Calculated properties

## Sc4SbS3 (Pmm2)
r²SCAN results
density of states within about 0.2 eV of the Fermi level: 0.487 states/eV per atom
shear modulus (Hill average): 56.82 GPa
Young's modulus (Hill average): 140.6 GPa
Poisson's ratio (Hill average): 0.237
longitudinal speed of sound in a polycrystal: 6.336 km/s
transverse speed of sound in a polycrystal: 3.719 km/s

## AlLa2Si2 (Immm)
r²SCAN results
density of states within about 0.2 eV of the Fermi level: 0.653 states/eV per atom
shear modulus (Hill average): 48.56 GPa
Young's modulus (Hill average): 119.1 GPa
Poisson's ratio (Hill average): 0.227
longitudinal speed of sound in a polycrystal: 5.199 km/s
transverse speed of sound in a polycrystal: 3.091 km/s

## Ni3Ru4Rh (P2/m)
r2SCAN+rVV10 results
density of states within about 0.2 eV of the Fermi level: 1.259 states/eV per atom

## AlGaNSb (P3m1)
HSE results
density of states within about 0.2 eV of the Fermi level: 0.275 states/eV per atom
mean Fermi velocity: 5.361 10⁵ m/s

## Ni4PdCo (C2/m), uniaxial strain ε = -1.5% along [100]
GGA-PBEsol results
density of states within about 0.2 eV of the Fermi level: 1.375 states/eV per atom
spin polarisation near the Fermi level: -76.75 %
largest spin moment on one atom: 1.819 μB
energy relative to the unstrained cell: 1.411 meV/atom
uniaxial stress, positive in tension: -2.483 GPa

## tetragonal molybdenum(IV) oxide, ε_biax = +1.5% in the (110) plane
GGA-PBEsol results
density of states within about 0.2 eV of the Fermi level: 0.413 states/eV per atom
spin polarisation near the Fermi level: 39.83 %
largest spin moment on one atom: 1.309 μB
energy relative to the unstrained cell: 8.319 meV/atom
mean in-plane stress, positive in tension: 8.135 GPa

## LaPdCuZn (R3m), -1% biaxial strain in the (0001) plane
WC results
density of states within about 0.2 eV of the Fermi level: 0.621 states/eV per atom
mean Fermi velocity: 4.885 10⁵ m/s

## PbHgCu2Se2Te2 (C2), using the Cu2HgGeSe2Te2 cell parameters
HSE results
density of states within about 0.2 eV of the Fermi level: 0.043 states/eV per atom

## ZrZn (Pm-3m)
TPSS results
density of states within about 0.2 eV of the Fermi level: 0.280 states/eV per atom
mean Fermi velocity: 3.263 10⁵ m/s

## Pd5Co (C2/m)
DFT-LDA results
density of states within about 0.2 eV of the Fermi level: 1.393 states/eV per atom
spin polarisation near the Fermi level: -46.61 %
largest spin moment on one atom: 2.086 μB

## In2BSbAs2 (Imm2), uniaxial strain ε = -0.5% along [100]
GGA-PBEsol results
density of states within about 0.2 eV of the Fermi level: 0.154 states/eV per atom
energy relative to the unstrained cell: 0.165 meV/atom
uniaxial stress, positive in tension: -0.285 GPa

## Ga3AsTe3 (R3m), P = 1.5 GPa
optB88-vdW results
density of states within about 0.2 eV of the Fermi level: 0.318 states/eV per atom

## Cu3FeTa4 (Pmmm)
LDA+SOC results
density of states within about 0.2 eV of the Fermi level: 0.771 states/eV per atom
largest spin moment on one atom: 0.679 μB
largest orbital moment on one atom, in size: 0.025 μB

## orthorhombic nickel monogermanide (Pnma), [100]–[001] shear strain: +1.2%
GGA-PBEsol results
density of states within about 0.2 eV of the Fermi level: 0.300 states/eV per atom
energy relative to the unstrained cell: 0.681 meV/atom
shear stress: 1.381 GPa

## Bi2Lu2Cs2S (I4/mmm), uniaxial strain ε = +0.8% along [100]
BLYP results
density of states within about 0.2 eV of the Fermi level: 0.281 states/eV per atom

## Bi2AuPt (P-3m1)
WC results
density of states within about 0.2 eV of the Fermi level: 0.452 states/eV per atom
mean Fermi velocity: 6.577 10⁵ m/s

## Ni3Fe2V (P4/mmm), ε_biax = +0.8% in the (001) plane
GGA-PBEsol results
density of states within about 0.2 eV of the Fermi level: 0.782 states/eV per atom
spin polarisation near the Fermi level: -10.85 %
largest spin moment on one atom: 2.498 μB
energy relative to the unstrained cell: 1.364 meV/atom
mean in-plane stress, positive in tension: 2.325 GPa

## B1 scandium monoselenide, ε_biax = -1.5% in the (111) plane
GW (G0W0 from PBEsol) results
density of states within about 0.2 eV of the Fermi level: 0.558 states/eV per atom
mean Fermi velocity: 7.127 10⁵ m/s

## AlBi2TiO6 (R3)
BEEF-vdW results
density of states within about 0.2 eV of the Fermi level: 0.326 states/eV per atom

## titanium triselenide (Cmcm), ε_biax = -2.4% in the (010) plane
GFN1-xTB (tight binding) results
density of states within about 0.2 eV of the Fermi level: 0.227 states/eV per atom
energy relative to the unstrained cell: 9.566 meV/atom
mean in-plane stress, positive in tension: -4.045 GPa

## TiTa2SiC4 (P3m1), ε_biax = +2% in the (10-10) plane
N12 results
density of states within about 0.2 eV of the Fermi level: 0.499 states/eV per atom
energy relative to the unstrained cell: 9.090 meV/atom
mean in-plane stress, positive in tension: 5.952 GPa

## NiCo5 (Cmmm), uniaxial strain ε = +1.6% along [100]
WC results
density of states within about 0.2 eV of the Fermi level: 1.131 states/eV per atom
spin polarisation near the Fermi level: -73.77 %
largest spin moment on one atom: 1.719 μB

## Ta3ZrC4 (Pm-3m), using the Ta3MoC4 cell parameters
GGA-PBEsol results
density of states within about 0.2 eV of the Fermi level: 0.271 states/eV per atom

## Ga2IrSc5 (I4/mmm)
optB88-vdW results
density of states within about 0.2 eV of the Fermi level: 0.986 states/eV per atom